Computed values

Dy2Rh3Si5 (space group C2/c) | r2SCAN | plasma frequency 2.22 eV | √⟨v_F²⟩ 2.77 ×10⁵ m/s | ρ_0 × λ 32.8 ×10⁻¹⁶ Ω m² | min. plasma freq. 2.11 eV | largest principal plasma frequency 2.37 eV | ρλ along the most favorable axis 27.5 ×10⁻¹⁶ Ω m²
SrPdAu2 (space group R-3m) | r2SCAN | K_0 97 GPa
LiSc2TaN4 (space group Fmm2) | HSE06 | calculated minimum direct energy gap 1.81 eV | calculated energy gap including spin-orbit interaction 1.39 eV | calculated smallest direct gap including spin–orbit coupling (SOC) 1.79 eV
AgMgCrF6 (space group P-31c) | r2SCAN with spin–orbit coupling | orbital magnetic moment of chromium with spins along c -0.027 μ_B | orbital magnetic moment of chromium with spins along [1 −1 0] -0.026 μ_B
CaBiFeO5 (space group P21/c) | r2SCAN+U | elastic stiffness C44 41.0 GPa | elastic stiffness C55 35.0 GPa | elastic stiffness C66 25.3 GPa | elastic stiffness C15 5.2 GPa | elastic stiffness C25 -9.0 GPa | elastic stiffness C35 -13.8 GPa
La2Rh6B (space group Fm-3m) | r2SCAN | plasma frequency 5.37 eV | √⟨v_F²⟩ 4.76 ×10⁵ m/s | ρ_0 × λ 8.65 ×10⁻¹⁶ Ω m²
TiRhIrIn (space group I-4m2) | r2SCAN | elastic stiffness C11 296 GPa | elastic stiffness C12 164 GPa | elastic stiffness C13 170 GPa | elastic stiffness C33 314 GPa | elastic stiffness C44 105 GPa | elastic stiffness C66 135 GPa
Ca2Zn15In2 (space group R-3m) | r2SCAN | average Bader volume of Ca 14.1 Å^3 | average Bader volume of Zn 16.5 Å^3 | average Bader volume of In 21.2 Å^3
Y8CuSe7 (space group Fm-3m) | r2SCAN | elastic stiffness C11 171 GPa | elastic stiffness C12 25.0 GPa | elastic stiffness C44 25.9 GPa
Zn2PdO4 (space group Imma) | r2SCAN | CBM effective mass 0.49 mₑ
Au6Ga2Al (space group C2/m) | r2SCAN | real part of the relative permittivity at 633 nm -20 | optical dielectric constant (imaginary part, 633 nm) 18
La2RhPdGe4 (space group Amm2) | r2SCAN | CIELAB lightness 73 | CIELAB a* -1 | CIELAB b* 3 | CIELAB chroma C* 3